[r²SCAN] reduced-density amorphous InGaZnO4 (ρ = 5.53 g cm⁻³), Ga atom (bonded to 4 O; 3.32 Å from the defect) at an O vacancy (charge +2; the missing O was bonded to 1 In, 1 Ga and 1 Zn; nearest metals Ga at 2.0 Å, Zn at 2.1 Å, In at 2.3 Å, Ga at 2.6 Å and Ga at 3.3 Å) (remark: not checked against measurements; a learned potential made the glass; includes a lasting rearrangement of the glass; without the cell's charged background, about 0.2 eV higher per unit of positive charge; with the core hole its sign may differ): initial-state Ga 1s binding-energy shift (relative to its element's mean in the defect-free film) = 0.06 eV, initial-state Ga 1s binding-energy shift (relative to the same atom without the defect) = 0.08 eV
[r²SCAN] Ga2O3 in the amorphous state, Ga atom (bonded to 5 O; 2.49 Å from the defect) at interstitial H (charge +1; as a hydroxyl; nearest metals Ga at 2.3 Å, Ga at 2.4 Å, Ga at 2.5 Å, Ga at 2.7 Å and Ga at 3.1 Å) (remark: not checked against measurements; a learned potential made the glass; without the cell's charged background, about 0.2 eV higher per unit of positive charge; with the core hole its sign may differ): initial-state Ga 1s binding-energy shift (relative to its element's mean in the defect-free film) = 0.04 eV, initial-state Ga 1s binding-energy shift (relative to the same atom without the defect) = 0.16 eV